Crystal & Symmetry & Method & Result \\
\hline
hexagonal KTaSi₃O₉ & #188 & r²SCAN & shortest Si–O bond length 1.61 Å; shortest Ta–O bond length 1.97 Å; shortest K–O bond length 2.88 Å \\
monoclinic CaPtAl₁₁ & #12 & r²SCAN & smallest aluminum–aluminum separation d_min 2.60 Å; shortest Pt–Al bond length 2.60 Å; shortest Ca–Al bond length 3.28 Å \\
triclinic C₁₆H₁₀S₂ & #2 & r²SCAN+rVV10 & shortest C–H bond length 1.07 Å; smallest carbon–carbon separation d_min 1.21 Å; shortest C–S bond length 1.78 Å \\
orthorhombic LiAcTh₂N₄ & #63 & r²SCAN & shortest Li–N bond length 1.99 Å; shortest Th–N bond length 2.43 Å; shortest Ac–N bond length 2.63 Å \\
tetragonal Rb₂KTaSe₄ & #121 & r²SCAN+rVV10 & shortest Ta–Se bond length 2.41 Å; shortest K–Se bond length 3.23 Å; shortest Rb–Se bond length 3.37 Å \\
triclinic C₁₀H₁₅N₃OS & #2 & r²SCAN+rVV10 & shortest H–N bond length 1.03 Å; shortest C–H bond length 1.09 Å; shortest C–N bond length 1.16 Å; shortest C–O bond length 1.25 Å; smallest carbon–carbon separation d_min 1.40 Å; shortest C–S bond length 1.74 Å \\
orthorhombic Sr₂IrIn & #38 & r²SCAN & shortest Ir–In bond length 2.65 Å; shortest Sr–In bond length 3.28 Å; shortest Sr–Ir bond length 3.31 Å \\
monoclinic SrGeV₂O₈ & #15 & r²SCAN & shortest V–O bond length 1.65 Å; shortest Ge–O bond length 1.86 Å; shortest Sr–O bond length 2.57 Å \\